Crystal	Symmetry	Case	Theory	Remark	Result
O-site vacancy defect within a 180° ferroelectric domain wall lying in the (100) plane of tetragonal PbTiO3	-	with a and b clamped to SrTiO3, charge +2, defect at (0.5, 0, 0.5) of the non-polar parent's cell, one defect per 65 Å² of wall	LDA on r²SCAN+rVV10 geometries	not checked against measurements; uncorrected for its images' field, which can attract the wall	defect-to-DW binding energy (positive means attraction) 0.227 eV; absolute value of the defect energy difference between the two domains 0.003 eV
acid hydrolysis of the Si–O bond in the SiO2 cluster model Si(OH)3-OSi(OH)3 by aqueous H3O⁺	-	4 further explicit waters, etchant at 1 mol/L, associative path	ωB97M-V/C-PCM//B3LYP-D4	this method missed its lab check; probably too high, as the hydronium must stay beside the bond	G(product complex) − G(separated reactants) at 25 °C 43.3 kJ/mol
ferroelectric orthorhombic HfO2	-	Ta substituting for Hf (Ta_Hf), net spin 1 μB at charge -2 and 0 μB at charge -3, in a metastable form at charge -3	HISS	one charge is never the lowest (negative U); a lower electronic state was found; such values missed their lab check	lattice relaxation energy in charge state -2, starting from the relaxed structure of charge state -3 1.37 eV; Huang–Rhys factor in charge state -2, starting from the geometry of charge state -3 51; ħω_eff, charge state q = -2, along the -2/-3 configuration coordinate 23 meV; lattice relaxation energy in charge state -3, starting from the relaxed structure of charge state -2 1.23 eV; Huang–Rhys factor in charge state -3, starting from the geometry of charge state -2 58; ħω_eff, charge state q = -3, along the -2/-3 configuration coordinate 17 meV
amorphous oxide of Ga and Zn in the atomic ratio 2:1	-	O atom (bonded to 2 Ga and 1 Zn; 1.59 Å from the defect) at interstitial H (charge +1; as a hydroxyl; nearest metals Zn at 2.2 Å, Zn at 2.4 Å, Zn at 2.5 Å, Ga at 2.7 Å and Zn at 2.9 Å)	HSE06 on r²SCAN geometries	such values missed their lab check; a learned potential made the glass	oxygen-17 quadrupolar coupling C_Q 3.56 MHz
bare Ru(0001)	-	ordered monolayer of the phosphonic acid C11H25O3P (R-PO(OH)2 → RPO3H* + ½ H2, R = undecyl), 3.97 molecules per nm², 1 per cell	optB88-vdW on rev-vdW-DF2 geometries	not checked against measurements	average reaction energy per adsorbate (uncoated surface and gas as reference, negative = favourable) -3.32 eV
MgO	Fm-3m, cubic	primary O recoil, bonded to 6 Mg, 184-atom cell at 0 K, kicked about 3° off [100], 3° from pointing at a bonded neighbour, on a line that passes 0.1 Å from the Mg atom 2.1 Å ahead, one trajectory after a recoil of 106 eV	r²SCAN molecular dynamics	-	number of surviving Mg vacancies 1; number of surviving O vacancies 0.00; number of displaced atoms remaining (interstitial, off-site or antisite) 1; number of atoms that replaced another atom of the same element 1; final displacement of the primary knock-on atom 0.1 angstrom
amorphous oxide of In and Ga in the atomic ratio 3:1	-	O atom (bonded to 2 In and 1 Ga; 1.65 Å from the defect) at interstitial H (charge -1; as a hydroxyl; nearest metals In at 2.6 Å, In at 2.6 Å, In at 2.7 Å, Ga at 2.8 Å and Ga at 2.9 Å)	DFT-r2SCAN	not checked against measurements; a learned potential made the glass; it may ionize in a larger cell; metals trap two of the electrons, and in HSE06 such forms are almost never as stable as charge +1; without the cell's charged background, about 0.2 eV higher per unit of positive charge; with the core hole its sign may differ	initial-state O 1s binding energy relative to the average for oxygen in the defect-free film 0.17 eV; initial-state oxygen 1s core-electron binding energy minus that of the same atom without the defect 0.49 eV
Co(TMEDA)Cl2* conversion to Co(TMEDA)Cl* by reaction with Al(CH3)2* (by-product Al(CH3)2Cl*) on the Al/Co-terminated CoAl(110) slab	-	tmeda: tetramethylethylenediamine	rev-vdW-DF2	this method missed its lab check; only an estimate, as no saddle converged	activation barrier from reactants adsorbed at infinite separation 0.11 eV